Simulation summary

According to PET-MAD-S 1.6 (machine-learned potential), Al2 In1 N5 Sc2 (space group Immm) (at a pressure of 6 GPa) has a volume of 10.2 Å³ per atom. According to DFT-PBEsol, Al1 B1 N1 Sb1 (space group R3m) has a volume of 14.4 Å³ per atom. According to rigid-ion Morse (force field), Mg1 O3 Zn2 (space group Cm) has a volume of 11.8 Å³ per atom. At the PET-OMat-S (machine-learned potential) level, Cr1 Ga2 O4 (space group Fd$\bar{3}$m) (remark: not the ground state) shows a volume of 11.3 Å³ per atom.